First-principles data

1. NiIrZn2 (P4/mmm), 193Ir Mössbauer spectrum: DFT-r2SCAN Ir Mössbauer ΔEQ -0.23 mm/s, Vzz(Ir) -1.50 ×10²¹ V/m², ηQ(Ir) 0.00
2. PbSnSe2 (P4/mmm), 119Sn Mössbauer resonance: r2SCAN+rVV10 Sn Mössbauer ΔEQ 0.00 mm/s, Vzz(Sn) -0.042 ×10²¹ V/m²
3. C17H19IrOS (P-1), 193Ir Mössbauer spectrum: r2SCAN+rVV10 Ir Mössbauer ΔEQ -4.22 mm/s, Vzz(Ir) -24.2 ×10²¹ V/m², ηQ(Ir) 0.91
4. Cu14AuSn (Amm2), 197Au Mössbauer spectrum: DFT-r2SCAN Au Mössbauer ΔEQ -1.11 mm/s, Vzz(Au) -10.1 ×10²¹ V/m², ηQ(Au) 0.48